Computed values

[r²SCAN+rVV10] (0001) LaF₃, ligand transfer F* + SiCl4 → Cl* + SiFCl3, which hands Cl to a top La atom (originally bonded to 9 F; already with 1 Cl in place of as many F), 1.33 nm² cell (remark: other bonds change too): length of the newly formed Cl-La bond in the product = 2.91 Å